PBEsol+DMFT gives Ge_Rh^{0} (14-fold site) in Mg2Rh3Ge2 (R-3m) (calculated in a cell of 28 atoms) a largest lasting moment of a d shell in the paramagnet of 0.043 μB and a largest instantaneous moment of a d shell of 1.145 μB.